| Crystal | Space group | Method | Volume [Å³/atom] |
|---|---|---|---|
| HfSiC2 | P3m1 | PET-MAD-S 1.6 (machine-learned potential) | 13.1 |